PBEsol gives Li2TaAsO6 (R3) an electron band mass of 0.74 m₀.
PBEsol gives InGa3Se3S (P3m1) an electron band mass of 0.11 m₀.
vdW-DF-C09 gives La3BiO4Cl4 (I4mm) an electron band mass of 0.70 m₀.
r2SCAN predicts that Li2TaVO6 (R-3) has an electron band mass of 0.68 m₀.
GFN1-xTB (tight binding) predicts that 14H-SiC (P3m1) (at 5 gigapascals) has an electron band mass of 0.64 m₀. Measurements on SiC (phase not stated) at ambient pressure find an electron mass of 0.6 m_e (mean value).
r2SCAN+D3(BJ) predicts that orthorhombic SiSe2 (Ibam) has an electron band mass of 0.67 m₀.
r2SCAN+rVV10 gives InGaSe2 (P6_3mc) an electron band mass of 0.12 m₀.
LDA gives fluorite-type SnO2 (Fm-3m) (with the lattice vectors of ZrO2) an electron band mass of 0.13 m₀. Experiment gives unstrained SnO2 (P42/mnm) an electron mass of 0.3 m_e (density-of-states).
LDA gives TiSi5N8 (I-4) (at 6 gigapascals) (remark: doubtful) an electron band mass of 2.73 m₀.
LDA predicts that CuNbO3 (R-3c) has an electron band mass of 0.51 m₀.
PBE+D3(BJ) predicts that GeSiO4 (C2) (biaxial ε∥ = +1.5%, (001) plane) has an electron band mass of 0.82 m₀.
PBEsol predicts that Tl2Y2S3O (Pm) (biaxial ε∥ = -1%, (001) plane) has an electron band mass of 0.64 m₀.
PBEsol+D3(BJ) predicts that In2GaAlO6 (P-6m2) (uniaxial ε_[0001] = +1.6%, ε⊥ = 0) has an electron band mass of 0.20 m₀.
GLLB-SC predicts that WMoS2Se2 (P3m1) (uniaxial [11-20] strain of -1%) (remark: doubtful) has an electron band mass of 0.52 m₀.
PBE gives BaSnO3 (I4/m) (on the lattice of BaTiO3) an electron band mass of 0.35 m₀. In the lab, BaSnO3 (phase not stated) shows an electron mass of 0.19 m_e (film, La-doped, extrapolated to conduction band minimum, IR spectroscopy and ellipsometry).
PBE predicts that PbAl2HfO6 (P4/mmm) has an electron band mass of 0.50 m₀.
PBE+D3(BJ) gives W2SSe3 (P-3m1) an electron band mass of 0.50 m₀.
PBEsol predicts that CdZnS2 (P3m1) (biaxial ε∥ = +1.5%, (0001) plane) has an electron band mass of 0.13 m₀.
PBE gives CuMnO2 (P-1) an electron band mass of 0.90 m₀.
revTPSS predicts that Ba2ZrTiO6 (P4/mmm) has an electron band mass of 0.61 m₀.
PBE gives O3-NaCoO2 (R-3m) (at 10 GPa) (remark: doubtful) an electron band mass of 1.13 m₀.
PBEsol gives Zn2SnGeO6 (R3) an electron band mass of 0.20 m₀.
PBE gives NaP2BiSe6 (P2_1) (+1% (001) biaxial strain, out-of-plane dimension fixed) an electron band mass of 1.14 m₀.
PBEsol predicts that Ge3Sn3N8 (P-6) has an electron band mass of 0.15 m₀.
r2SCAN gives Pb2MgSe2Te (P-3m1) (uniaxial [0001] strain of +2.4%) an electron band mass of 0.25 m₀.
PBE+D3(BJ) gives TiSn2S4Se2 (P-3m1) (+1.6% (0001) biaxial strain, out-of-plane dimension fixed) (remark: doubtful: the gap is so narrow that the bands may be inverted) an electron band mass of 0.46 m₀.
PBEsol gives In7P6As (R3m) (biaxial ε∥ = -0.8%, (0001) plane) (remark: doubtful: the gap is so narrow that the bands may be inverted) an electron band mass of 0.03 m₀.
PBE+D3(BJ) predicts that Zn2SeTe (P3m1) (uniaxial [0001] strain of -1.2%) has an electron band mass of 0.10 m₀.
LDA gives wurtzite MgTe (P63mc) (+3% uniaxial strain along [1-100]) an electron band mass of 0.16 m₀.
GFN1-xTB (tight binding) predicts that SnSi7C8 (Cm) (uniaxial [001] strain of -4.5%) has an electron band mass of 0.62 m₀.
r2SCAN predicts that Mg5Hg2SeTe6 (Imm2) has an electron band mass of 0.17 m₀.
PBE+D3(BJ) predicts that SnSiO4 (Cc) has an electron band mass of 0.75 m₀.